Simulation summary

Task: estimate the DFT (LDA) result for monoclinic Hf2ZrSSe5 in Cm (remark: doubtful: it includes the strain energy of another functional's geometry).
Answer: ΔE_mix vs. P31m Zr3SSe5 and P31m Hf3SSe5 0.306 meV atom⁻¹